Computed values

We ran PBEsol on defect chalcopyrite mercury gallium selenide in No. 82 (-1.5% strain applied along the [001] axis) and found that its hole mass (harmonic mean over directions) is 0.211 m_e, its energy relative to the unstrained cell is 0.553 meV/atom and its uniaxial stress, positive in tension is -0.435 GPa.
We ran PBE on Ga4InN5 in No. 160 (under +4.5% shear between [11-20] and [1-100]) and found that its hole mass (harmonic mean over directions) is 0.309 m_e, its energy relative to the unstrained cell is 7.833 meV/atom and its shear stress is 4.416 GPa.